First-principles data

1. TiO₂ (anatase): GGA-PBE lowest zone-center optical phonon frequency (negative if imaginary) 118.2 cm-1, ε_∞ (isotropic average) 6.715, long-wavelength index of refraction (isotropic average) 2.591, signed birefringence (n_ε − n_ω) -0.106; vs lab value: electronic permittivity 6.25 (anatase, single crystal, from square of refractive index), refractive index 2.54 (anatase, at 589 nm, mean of principal indices), size of the birefringence 0.073 (anatase, at 589 nm)
2. rhombohedral ordered Mg₀.₅Hg₀.₅S [R3m, rhombohedral]: r²SCAN+rVV10 lowest zone-center optical phonon frequency (negative if imaginary) -26.23 cm-1
3. orthorhombic ordered InP₀.₂₅As₀.₇₅ [Cmm2, orthorhombic], ε_biax = +1.2% in the (100) plane: PET-OMAD-S+D3(BJ) (machine-learned potential) lowest zone-center optical phonon frequency (negative if imaginary) 48.41 cm-1
4. hexagonal ZnSe, ε_biax = +1% in the (0001) plane: vdW-DF-cx lowest zone-center optical phonon frequency (negative if imaginary) 61.01 cm-1
5. C14 TaCr₂, external pressure of 15 GPa: SevenNet-l3i5 (machine-learned potential) lowest zone-center optical phonon frequency (negative if imaginary) 82.40 cm-1
6. orthorhombic TiPtSi₂ [Pmn2₁, orthorhombic]: PET-OMAD-S (machine-learned potential) lowest zone-center optical phonon frequency (negative if imaginary) 100.4 cm-1
7. orthorhombic YVCoAg [Amm2, orthorhombic]: SevenNet-0 (machine-learned potential) lowest zone-center optical phonon frequency (negative if imaginary) 77.54 cm-1
8. 1T-TaS₂: vdW-DF-C09 lowest zone-center optical phonon frequency (negative if imaginary) 221.6 cm-1
9. γ-Ge3N4 [Fd-3m], -1.5% biaxial strain in the (001) plane: PET-MAD-S 1.6 (machine-learned potential) lowest zone-center optical phonon frequency (negative if imaginary) 150.4 cm-1
10. Cu2ZnSnSe4 [I-42m], at 4 GPa: GGA-PBEsol lowest zone-center optical phonon frequency (negative if imaginary) 47.86 cm-1
11. Y2Te2S [R-3m]: PBE+D3(BJ) lowest zone-center optical phonon frequency (negative if imaginary) 53.05 cm-1
12. tetragonal NiHgZn₂ [P4/mmm, tetragonal]: GGA-PBE lowest zone-center optical phonon frequency (negative if imaginary) 20.95 cm-1
13. trigonal ordered MoSe₁.₅Te₀.₅ [P3m1, trigonal], under uniaxial strain of +1.5% in the [0001] direction, other dimensions fixed: PBE+D3(BJ) lowest zone-center optical phonon frequency (negative if imaginary) 28.05 cm-1
14. monoclinic SrMgTe₄ [P2₁/c, monoclinic]: PET-OMAD-S (machine-learned potential) lowest zone-center optical phonon frequency (negative if imaginary) 15.97 cm-1
15. monoclinic ordered Ga₀.₅Al₀.₅BN₂ [Cm, monoclinic], uniaxial strain ∥ [001]: -3%: GGA-PBEsol lowest zone-center optical phonon frequency (negative if imaginary) 189.5 cm-1, ε_∞ (isotropic average) 5.111, long-wavelength index of refraction (isotropic average) 2.261
16. tetragonal Cd₂HgS₃ [I-4m2, tetragonal]: Stillinger-Weber (force field) lowest zone-center optical phonon frequency (negative if imaginary) 81.52 cm-1
17. monoclinic FeCo₃B₄ [Pm, monoclinic]: PET-OMat-S (machine-learned potential) lowest zone-center optical phonon frequency (negative if imaginary) 191.7 cm-1
18. γ-P3N5 [Imm2], +2.4% biaxial strain in the (001) plane: GGA-PBEsol lowest zone-center optical phonon frequency (negative if imaginary) 235.8 cm-1, ε_∞ (isotropic average) 5.417, long-wavelength index of refraction (isotropic average) 2.327
19. 2H delafossite CuInO₂, ε_biax = -2.4% in the (0001) plane: GGA-PBEsol lowest zone-center optical phonon frequency (negative if imaginary) 36.77 cm-1
20. CdTiCo6C2 [P4/mmm]: MACE-MPA-0 (machine-learned potential) lowest zone-center optical phonon frequency (negative if imaginary) 91.51 cm-1
21. hexagonal NaBeSb [P6₃/mmc, hexagonal]: GGA-PBEsol lowest zone-center optical phonon frequency (negative if imaginary) 48.90 cm-1
22. cubic Al₅Co₃ [Im-3m, cubic]: GGA-PBEsol lowest zone-center optical phonon frequency (negative if imaginary) -69.16 cm-1
23. Cu2O [Pn-3m], +6.75% shear strain between [001] and [110]: revPBE lowest zone-center optical phonon frequency (negative if imaginary) 68.81 cm-1
24. tetragonal ordered CdS₀.₅Se₀.₅ [P-4m2, tetragonal], uniaxial strain ∥ [100]: +1%: PBEsol+D3 lowest zone-center optical phonon frequency (negative if imaginary) 41.50 cm-1